Simulation summary

| Compound | Case | Functional | Length of the new Cl-Sc bond in the product [Å] |
|---|---|---|---|
| ScF3(100) (6-fold coordinated site) | ligand transfer F* + SiCl4 → Cl* + SiFCl3, which hands Cl to a top Sc atom (originally bonded to 6 F), 1.62 nm² cell | r2SCAN+rVV10 | 2.51 |